Computed values

formula  symmetry  case  theory  result
Br6 Sn1 Zr1  R-3  -  HSEsol  B_0 17 GPa
TaNbAs4  P1  -  GAM  volume 18 A^3/atom
Sc3 Si1  Pm-3m  -  LDA  volume 19 A^3/atom
Pd1 Pt1 S8 Sn2  P-1  (100)-plane biaxial strain: +3.6%  r2SCAN0  theoretical direct gap E_g,dir 2.203 eV